Calculated properties

[r2SCAN+rVV10] Heusler Co2NbGa, (111) facet: work function = 4.82 eV